First-principles data

With PBEsol on HSE06 geometries, we obtain for Pt$_{Ga}$ in GaN (charge +2, spin 1/2, about Cs symmetry, nucleus: Ga with 4 N at 1.92 to 1.97 Å, 3.29 Å from the atom with the most spin, mean of 2 alike) (remark: rough, as it's sensitive to the k-mesh; the isotropic part lacks core polarization) an isotropic hyperfine parameter a(⁶⁹Ga) of 6.67 MHz and a ⁶⁹Ga anisotropic hyperfine parameter b (A∥ = a + 2b) of 4.52 MHz.
Calculations on F$_{O}$-Mg$_{Ga}$ in β-Ga$_2$O$_3$ (charge +1, spin 1/2, on the O site with 3 Ga at a mean 1.91 Å and the Ga site with 6 O at a mean 2.00 Å, about C1 symmetry, nucleus: Ga with 4 O at 1.80 to 1.92 Å, 1.92 Å from the atom with the most spin) with DD-PBE0 on HSE06 geometries (remark: the isotropic part lacks core polarization) yield an isotropic hyperfine parameter a(⁶⁹Ga) of -75.7 MHz and a ⁶⁹Ga anisotropic hyperfine parameter b (A∥ = a + 2b) of 2.25 MHz.